First-principles data

DD-PBE0 run on Cl_O defect in amorphous In₂O₃, at an O site originally bonded to In at 2.12 Å, In at 2.15 Å, In at 2.17 Å, In at 2.47 Å, Fermi level at the conduction band minimum, against ½Cl2 and ½O2 (remark: a learned potential made the glass; not checked against measurements; one site in one model) finished: ΔEf (charge +1) = 1.30 eV
hybrid DFT (HSE06) run on interstitial O in amorphous InGaZnO4, at a site where it rests at charge 0 as a peroxide ion, with O bonded to In at 2.24 Å, In at 2.25 Å, In at 2.30 Å, and O bonded to Ga at 2.09 Å, Ga at 2.32 Å, Fermi level at the conduction band minimum, against ½O2 (remark: a learned potential made the glass; not checked against measurements, and a related check on crystals missed; one site in one model) finished: ΔEf (charge 0) = 1.14 eV, ΔEf (charge -2) = -0.98 eV